ordered MoSSe0.5Te0.5 (space group Pm, monoclinic) | PBE+D3(BJ) | formation energy per atom: -0.7 eV per atom
titanium tin oxide Ti3SnO8 (space group C2/m, monoclinic), (001) in-plane biaxial strain of +2.4% | DFT-LDA | V/N: 11 Å³/atom